Computed values

Formula, System, Method, Saddle-point distance R(Sn···O) of the bond formed in the reaction [Å], Saddle-point distance R(H···O) of the bond formed in the reaction [Å], Saddle-point distance R(H···N) of the bond formed in the reaction [Å], "Transition-state O-H bond length, shorter of the two bonds broken [Å]", Interatomic O-H distance at the TS for the longer of two bonds that break [Å], Saddle-point distance R(Sn···N) of the bond broken in the reaction [Å]
OH-terminated α-cristobalite SiO₂(101) with 4.9 OH nm⁻² as single silanols, "reaction O-Sn(NMe2)3* + H2O2 → O-Sn(NMe2)2(OOH)* + HNMe2 (co-reactant's ligand exchange; following O-H* + Sn(NMe2)4 → O-Sn(NMe2)3* + HNMe2; the grafted Sn is bonded to one O of the surface), 1.63 nm² supercell", r2SCAN+rVV10, 2.33, 1.48, 1.32, 1.04, 1.17, 2.12